Calculated properties

According to HSE06, triclinic CaBr2Cl2 [P-1] (remark: doubtful: it includes the strain energy of another functional's geometry) has a mixing energy relative to CaCl4 and CaBr4 in the P-1 structure of -16.45 meV atom⁻¹.